First-principles data

lead tin sulfide (Pb$_6$SnS$_7$) (space group R$\bar{3}$) | PBEsol | energy of formation -0.54 eV per atom
titanium niobium aluminum carbide (Ti$_2$NbAlC$_2$) (space group P3m1) | PBE | energy of formation -0.78 eV per atom
AuYOS (space group P3m1) | PBEsol | energy of formation -1.35 eV per atom
ZnSnO2 (space group P21/m) | PBEsol+D3 (remark: doubtful: it includes the strain energy of another functional's geometry) | energy of formation -1.28 eV per atom
inverse spinel TiCo$_2$O$_4$ (space group Imma) | PBE+U | energy of formation -2.25 eV per atom [observed: TiCo2O4 (Fd-3m): formation enthalpy = -1447 kJ/mol, or -2.1428 eV/atom (298 K)]
Pt-Ni compound PtNi$_2$ (space group Immm) | PET-OMat-S (machine-learned potential) | energy of formation -0.08 eV per atom
Ta-W-Co compound TaWCo$_6$ (space group P$\bar{6}$m2) | PBEsol | energy of formation -0.21 eV per atom
Ti4PdPt3Ge4 (space group P-43m) | LDA (remark: doubtful: it includes the strain energy of another functional's geometry) | energy of formation -0.84 eV per atom
RbS$_4$I (space group F$\bar{4}$3m) | PBEsol (remark: doubtful: it includes the strain energy of another functional's geometry) | energy of formation 0.30 eV per atom
lithium silver gold bromide (LiAgAu$_2$Br$_8$) (space group P$\bar{1}$) | SevenNet-0+D3(BJ) (machine-learned potential) | energy of formation -0.64 eV per atom
Ge7C5 (space group R3) | PBEsol | energy of formation 0.54 eV per atom
HAsSe3 (space group R-3) | r2SCAN (remark: doubtful: it includes the strain energy of another functional's geometry) | energy of formation 0.34 eV per atom